Formula & Space group & Case & Method & Remark & Result \\
\hline
AlCu$_{2}$Ni$_{3}$ & P$\bar{3}$ & neutral H$_{\mathrm{i}}$ center, simulation box of 36 atoms & HSEsol & - & density of states N(E) averaged over approximately E$_{F}$ ± 0.4 eV 0.385 states/eV per atom \\
RuAsO$_{4}$ & I4$_{1}$md & N$_{\mathrm{O}}$ center (next to 2 As and 1 Ru), substituted fraction x = 1/16 & r2SCAN & - & density of states N(E) averaged over approximately E$_{F}$ ± 0.4 eV 0.364 states/eV per atom \\
rock-salt NbC & Fm-3m & In substituting for Nb, 1 in 16 & r2SCAN+SOC & - & density of states N(E) averaged over approximately E$_{F}$ ± 0.4 eV 0.355 states/eV per atom \\
Sn$_{3}$GaPt$_{2}$Ca$_{2}$ & Cm & neutral Ga$_{\mathrm{Pt}}$ center (next to 3 Ca, 2 Ga and 4 Sn), simulation box of 32 atoms & r2SCAN+SOC & - & density of states N(E) averaged over approximately E$_{F}$ ± 0.4 eV 0.297 states/eV per atom \\
Ga$_{4}$InPt$_{3}$La$_{2}$ & C222 & - & rev-vdW-DF2 & - & density of states N(E) averaged over approximately E$_{F}$ ± 0.4 eV 0.554 states/eV per atom \\
CuAuO2 & I4122 & Sn substituting for Au, 1 in 8 & TASK & - & density of states N(E) averaged over approximately E$_{F}$ ± 0.4 eV 0.468 states/eV per atom \\
rhombohedral Sc₄Rh₂CoZn & R-3m, rhombohedral & - & WC & - & density of states N(E) averaged over approximately E$_{F}$ ± 0.4 eV 0.563 states/eV per atom \\
TaZrSrBaO$_{6}$ & F$\bar{4}$3m & - & r2SCAN & - & density of states N(E) averaged over approximately E$_{F}$ ± 0.4 eV 0.193 states/eV per atom; G$_{VRH}$ 90.82 GPa; Hill-averaged Young's modulus 233.0 GPa; Poisson's ratio (Voigt–Reuss–Hill average) 0.283; speed of sound (longitudinal, polycrystalline) 6.528 km s⁻¹; transverse wave speed c$_{T}$ in a polycrystalline solid 3.591 km s⁻¹ \\
Al$_{2}$ZnNiIr$_{2}$Zr$_{3}$ & Cm & Hf$_{\mathrm{Zr}}$ center (site 1 of 2), substituted fraction x = 1/9 & MS-B86bl & - & density of states N(E) averaged over approximately E$_{F}$ ± 0.4 eV 0.563 states/eV per atom \\
CdPdAg$_{2}$ & P4/mmm & - & r2SCAN & - & density of states N(E) averaged over approximately E$_{F}$ ± 0.4 eV 0.265 states/eV per atom \\
Al$_{5}$Ag & P4/mmm & Sn$_{\mathrm{Al}}$ center (site 1 of 3), substituted fraction x = 1/20 & r2SCAN-L & doubtful & density of states N(E) averaged over approximately E$_{F}$ ± 0.4 eV 0.346 states/eV per atom \\
SnTiK$_{2}$O$_{6}$ & P4mm & Pb$_{\mathrm{Sn}}$ center, substituted fraction x = 1/4 & LDA & - & density of states N(E) averaged over approximately E$_{F}$ ± 0.4 eV 0.949 states/eV per atom; cell spin magnetic moment 0.098 μ_B; largest local spin magnetic moment μ$_{spin}$ 0.012 μ_B \\